## SnSSe (No. 156), S_{Sn} (q = 0) (next to 6 Se), 24 atoms/cell
r2SCAN+rVV10 results
mean outward relaxation of the nearest neighbours around the defect: -0.087 angstrom
maximum host-atom displacement Δr_max: 0.091 angstrom

## ordered Ga₁.₅Al₀.₅O₃ (No. 8), V_{O} (q = 0) (site 5 of 6), 30 atoms/cell
GGA-PBE results
mean outward relaxation of the nearest neighbours around the defect: -0.125 angstrom
maximum host-atom displacement Δr_max: 0.602 angstrom

## Nb₂CN (No. 44), V_{C} (q = 0), 32 atoms/cell
r²SCAN results
mean outward relaxation of the nearest neighbours around the defect: 0.034 angstrom
maximum host-atom displacement Δr_max: 0.040 angstrom

## Ta₂WTiSi₄ (No. 25), V_{Ta} (q = 0) (next to 6 Si, 2 Ta and 4 W), 32 atoms/cell
r²SCAN results
mean outward relaxation of the nearest neighbours around the defect: -0.107 angstrom
maximum host-atom displacement Δr_max: 0.309 angstrom

## W₃MoSe₆Te₂ (No. 6), Se_{Te} (q = 0) (next to 2 Mo and 1 W), 24 atoms/cell
PBE+D3(BJ) results
mean outward relaxation of the nearest neighbours around the defect: -0.038 angstrom
maximum host-atom displacement Δr_max: 0.042 angstrom

## Cs₂LiInCl₆ (No. 225), V_{Cs} (q = 0), 30 atoms/cell
GGA-PBEsol results
mean outward relaxation of the nearest neighbours around the defect: 0.034 angstrom
maximum host-atom displacement Δr_max: 0.130 angstrom

## ScSbSe₂Te (No. 160), Te_{Se} (q = 0) (next to 6 Sb), 30 atoms/cell
PBE+D3(BJ) results
mean outward relaxation of the nearest neighbours around the defect: 0.086 angstrom
maximum host-atom displacement Δr_max: 0.090 angstrom

## TiIr₃O₈ (No. 10), V_{Ir} (q = 0) (site 1 of 2), 24 atoms/cell
GGA-PBE results
mean outward relaxation of the nearest neighbours around the defect: 0.160 angstrom
maximum host-atom displacement Δr_max: 0.244 angstrom

## ordered Zr₀.₂₅Ti₀.₇₅O₂ (No. 6), V_{O} (q = 0) (site 8 of 8), 24 atoms/cell
GGA-PBEsol results
mean outward relaxation of the nearest neighbours around the defect: 0.024 angstrom
maximum host-atom displacement Δr_max: 0.214 angstrom

## LaAgF₄ (No. 166), V_{La} (q = 0), 24 atoms/cell
GGA-PBEsol results
mean outward relaxation of the nearest neighbours around the defect: 0.436 angstrom
maximum host-atom displacement Δr_max: 1.033 angstrom

## NbMn2Al (Fm-3m), neutral Nb vacancy, 32-atom cell
GGA-PBE results
mean outward relaxation of the nearest neighbours around the defect: -0.102 angstrom
maximum host-atom displacement Δr_max: 0.102 angstrom

## ordered TaAs₀.₅P₀.₅ (No. 44), V_{Ta} (q = 0) (next to 4 As and 2 P), 36 atoms/cell
GGA-PBEsol results
mean outward relaxation of the nearest neighbours around the defect: -0.077 angstrom
maximum host-atom displacement Δr_max: 0.095 angstrom

## lithium bromide (No. 139), V_{Li} (q = 0), 32-atom supercell at +2% (001) epitaxial strain
GGA-PBE results
mean outward relaxation of the nearest neighbours around the defect: 0.097 angstrom
maximum host-atom displacement Δr_max: 0.111 angstrom

## GeSi15 (Cm), neutral Si vacancy (site 3 of 15), 48-atom cell
r²SCAN results
mean outward relaxation of the nearest neighbours around the defect: -0.015 angstrom
maximum host-atom displacement Δr_max: 0.278 angstrom

## AlB₅N₆ (No. 157), V_{B} (q = 0) (site 2 of 2), 36 atoms/cell
GGA-PBE results
mean outward relaxation of the nearest neighbours around the defect: 0.131 angstrom
maximum host-atom displacement Δr_max: 0.178 angstrom

## Pb₂TiNbO₆ (No. 123), V_{O} (q = 0) (next to 2 Nb), 30 atoms/cell
GGA-PBEsol results
mean outward relaxation of the nearest neighbours around the defect: 0.057 angstrom
maximum host-atom displacement Δr_max: 0.182 angstrom

## AlPSe₄ (No. 5), Se_{P} (q = 0), 36 atoms/cell
r2SCAN+D3(BJ) results
mean outward relaxation of the nearest neighbours around the defect: 0.218 angstrom
maximum host-atom displacement Δr_max: 0.324 angstrom

## 3R-gallium selenide, V_{Ga} (q = 0) (site 2 of 2), 28 atoms/cell
PBE+D3(BJ) results
mean outward relaxation of the nearest neighbours around the defect: -0.087 angstrom
maximum host-atom displacement Δr_max: 0.440 angstrom

## ordered Ge₀.₈Si₀.₂ (No. 12), V_{Ge} (q = 0) (site 4 of 4), 30 atoms/cell
GGA-PBEsol results
mean outward relaxation of the nearest neighbours around the defect: -0.372 angstrom
maximum host-atom displacement Δr_max: 0.453 angstrom

## ordered Sc₀.₇₅Al₀.₂₅N (No. 221), V_{N} (q = 0) (next to 6 Sc), 32 atoms/cell
GGA-PBEsol results
mean outward relaxation of the nearest neighbours around the defect: 0.057 angstrom
maximum host-atom displacement Δr_max: 0.057 angstrom

## niobium gallium carbide MAX phase (No. 194), V_{Nb} (q = 0), 32 atoms/cell
GGA-PBE results
mean outward relaxation of the nearest neighbours around the defect: -0.004 angstrom
maximum host-atom displacement Δr_max: 0.103 angstrom

## hexagonal lanthanum oxide (No. 164), V_{O} (q = 0) (6-fold site), 30 atoms/cell
r²SCAN results
mean outward relaxation of the nearest neighbours around the defect: 0.068 angstrom
maximum host-atom displacement Δr_max: 0.069 angstrom

## Cu₂Cd₃Sn₃O₈ (No. 5), V_{O} (q = 0) (next to 1 Cu and 1 Sn), 32 atoms/cell
r²SCAN results
mean outward relaxation of the nearest neighbours around the defect: -0.344 angstrom
maximum host-atom displacement Δr_max: 0.589 angstrom

## Nb6CN2 (P-3m1), neutral C vacancy, 36-atom cell
GGA-PBEsol results
mean outward relaxation of the nearest neighbours around the defect: 0.028 angstrom
maximum host-atom displacement Δr_max: 0.029 angstrom

## CoTiF₆ (No. 225), V_{Co} (q = 0), 32 atoms/cell
r²SCAN results
remark: not the ground state
mean outward relaxation of the nearest neighbours around the defect: 0.104 angstrom
maximum host-atom displacement Δr_max: 0.104 angstrom

## scandium tantalate (No. 65), V_{O} (q = 0) (next to 2 Sc and 1 Ta), 24 atoms/cell
GGA-PBE results
mean outward relaxation of the nearest neighbours around the defect: 0.060 angstrom
maximum host-atom displacement Δr_max: 0.158 angstrom

## NaMnAs (P4/nmm), neutral Na-on-As antisite, 24-atom cell
GGA-PBEsol results
mean outward relaxation of the nearest neighbours around the defect: -0.069 angstrom
maximum host-atom displacement Δr_max: 0.346 angstrom

## LaPd₂Sb₂ (No. 129), Sb_{Pd} (q = 0) (4-fold site), 30 atoms/cell
GGA-PBEsol results
mean outward relaxation of the nearest neighbours around the defect: 0.310 angstrom
maximum host-atom displacement Δr_max: 0.336 angstrom

## trigonal cesium antimony chloride (No. 150), V_{Cs} (q = 0) (site 2 of 2), 28 atoms/cell
GGA-PBE results
mean outward relaxation of the nearest neighbours around the defect: -0.015 angstrom
maximum host-atom displacement Δr_max: 0.138 angstrom

## LaRh₃B₂ (No. 191), La_{Rh} (q = 0), 36 atoms/cell
r²SCAN results
mean outward relaxation of the nearest neighbours around the defect: 0.303 angstrom
maximum host-atom displacement Δr_max: 0.911 angstrom

## CoNi₃Si₈ (No. 47), V_{Ni} (q = 0) (site 2 of 2), 24 atoms/cell
DFT-LDA results
mean outward relaxation of the nearest neighbours around the defect: -0.117 angstrom
maximum host-atom displacement Δr_max: 0.139 angstrom

## BaSi₆N₈O (No. 44), V_{Si} (q = 0) (next to 3 N and 1 O), 32 atoms/cell
r²SCAN results
mean outward relaxation of the nearest neighbours around the defect: 0.092 angstrom
maximum host-atom displacement Δr_max: 0.193 angstrom